- orthorhombic platinum digermanide (Pnnm), (110) face, 8.5 Å thick layer: r2SCAN+SOC near-Fermi-level density of states (DOS, window half-width ≈ 0.4 eV) 0.336 states/eV per atom
- monoclinic cobalt nickel boride (Co$_{2}$NiB) (C2), substitutional Fe on the Ni site, 1 of 8 replaced: DFT-PBEsol near-Fermi-level density of states (DOS, window half-width ≈ 0.4 eV) 1.012 states/eV per atom, spin polarisation in the vicinity of the Fermi level -48.13 %, net spin magnetization integrated over the cell 22.24 μ_B, largest local magnetic moment (spin contribution) 2.133 μ_B
- Pd5Bi2 (P-1), neutral Pd vacancy (site 3 of 4), 28-atom cell: DFT-PBEsol near-Fermi-level density of states (DOS, window half-width ≈ 0.4 eV) 0.494 states/eV per atom
- cubic Ti-Rh compound TiRh$_{3}$ (Pm$\bar{3}$m), substitutional Au on the Rh site, 1 of 24 replaced: mBEEF near-Fermi-level density of states (DOS, window half-width ≈ 0.4 eV) 0.729 states/eV per atom
- monoclinic Hf3 S2 Se8 Ta2 (Cm), neutral missing Ta atom (next to 1 S and 5 Se), 30-site supercell: r2SCAN+D3(BJ) near-Fermi-level density of states (DOS, window half-width ≈ 0.4 eV) 0.244 states/eV per atom
- cubic palladium tin sulfide (Pd$_{3}$Sn$_{2}$S$_{2}$) (I2$_{1}$3), substitutional Sb on the Sn site, 1 of 8 replaced: DFT-r2SCAN near-Fermi-level density of states (DOS, window half-width ≈ 0.4 eV) 0.329 states/eV per atom
- cubic Fe-Rh compound Fe$_{5}$Rh$_{3}$ (Im$\bar{3}$m): DFT-r2SCAN near-Fermi-level density of states (DOS, window half-width ≈ 0.4 eV) 0.471 states/eV per atom, spin polarisation in the vicinity of the Fermi level -58.36 %, modulus of rigidity (Hill average) 106.4 GPa, Hill-averaged Young's modulus 273.6 GPa, elastic stiffness c11 322.2 GPa, elastic stiffness c12 158.0 GPa
- tetragonal Ca5 Ge3 H1 (I4/mcm), neutral missing Ge atom (9-fold site), 36-site supercell: DFT-r2SCAN near-Fermi-level density of states (DOS, window half-width ≈ 0.4 eV) 0.396 states/eV per atom
- tetragonal Ti-Ni-Zn-Al compound TiNi$_{2}$ZnAl$_{4}$ (I4/mmm), substitutional Sc on the Ti site, 1 of 4 replaced: DFT (LDA) near-Fermi-level density of states (DOS, window half-width ≈ 0.4 eV) 0.442 states/eV per atom
- trigonal Nb1 S7 Te1 W3 (P3m1), substitutional P on the S site (site 4 of 7), 1 of 21 replaced: GFN1-xTB (tight binding) near-Fermi-level density of states (DOS, window half-width ≈ 0.4 eV) 0.434 states/eV per atom
- orthorhombic neptunium diantimonide (Cmce), (110) face, 4.3 Å thick layer: SOGGA near-Fermi-level density of states (DOS, window half-width ≈ 0.4 eV) 2.303 states/eV per atom, spin polarisation in the vicinity of the Fermi level 93.71 %, largest local magnetic moment (spin contribution) 3.823 μ_B
- tetragonal Y-Co-Al compound YCoAl$_{5}$ (P4/mmm): DFT-r2SCAN near-Fermi-level density of states (DOS, window half-width ≈ 0.4 eV) 0.283 states/eV per atom
- cubic Co1 S1 Se1 (P2$_{1}$3), substitutional O on the S site, 1 of 8 replaced: DFT-PBEsol near-Fermi-level density of states (DOS, window half-width ≈ 0.4 eV) 0.710 states/eV per atom
- trigonal Mg-Y-Cu-Ga compound Mg$_{3}$Y$_{3}$Cu$_{2}$Ga (P31m), neutral Ga antisite on the Mg site, 27-site supercell: DFT-HSE06 near-Fermi-level density of states (DOS, window half-width ≈ 0.4 eV) 0.543 states/eV per atom
- tetragonal Au-Cu-In compound Au$_{9}$CuIn$_{2}$ (P4/mmm), substitutional Ag on the Au site (site 4 of 4), 1 of 18 replaced: rVV10 near-Fermi-level density of states (DOS, window half-width ≈ 0.4 eV) 0.324 states/eV per atom
- cubic Laves phase TaCo$_{2}$: AM05 near-Fermi-level density of states (DOS, window half-width ≈ 0.4 eV) 1.492 states/eV per atom, spin polarisation in the vicinity of the Fermi level -12.99 %, largest local magnetic moment (spin contribution) 0.373 μ_B
- cubic iron silicide (Fe$_{11}$Si$_{5}$) (Pm$\bar{3}$m): r2SCAN+SOC near-Fermi-level density of states (DOS, window half-width ≈ 0.4 eV) 0.723 states/eV per atom, largest local magnetic moment (spin contribution) 2.790 μ_B, maximum magnitude of the site-projected orbital moment 0.036 μ_B
- cubic cobalt gallium carbide (Co$_{3}$GaC) (Pm$\bar{3}$m), substitutional Ge on the Ga site, 1 of 7 replaced: DFT-r2SCAN near-Fermi-level density of states (DOS, window half-width ≈ 0.4 eV) 0.738 states/eV per atom
- orthorhombic indium gallium aluminum antimonide (InGaAlSb$_{3}$) (Amm2), substitutional Ge on the Al site, 1 of 4 replaced: r2SCAN+rVV10 near-Fermi-level density of states (DOS, window half-width ≈ 0.4 eV) 0.330 states/eV per atom
- tetragonal yttrium silicide (YSi$_{3}$) (I4/mmm): r2SCAN+D3(BJ) near-Fermi-level density of states (DOS, window half-width ≈ 0.4 eV) 0.343 states/eV per atom
- hexagonal hafnium silicide (Hf$_{5}$Si$_{3}$) (P6$_{3}$/mcm), substitutional Lu on the Hf site (8-fold site), 1 of 20 replaced: TASK near-Fermi-level density of states (DOS, window half-width ≈ 0.4 eV) 0.412 states/eV per atom
- tetragonal Hf-Ni-Al compound HfNiAl$_{5}$ (P4/mmm), substitutional Zr on the Hf site, 1 of 4 replaced: r2SCAN-L near-Fermi-level density of states (DOS, window half-width ≈ 0.4 eV) 0.367 states/eV per atom
- orthorhombic Ba-Ni compound Ba$_{4}$Ni (Fdd2), neutral O in an interstitial position, 30-site supercell: DFT-r2SCAN near-Fermi-level density of states (DOS, window half-width ≈ 0.4 eV) 0.927 states/eV per atom
- tetragonal Ba-Pt-Zn-Ga compound Ba$_{2}$PtZn$_{3}$Ga$_{4}$ (P$\bar{4}$m2), substitutional Ni on the Pt site, 1 of 4 replaced: DFT-HSE06 near-Fermi-level density of states (DOS, window half-width ≈ 0.4 eV) 0.406 states/eV per atom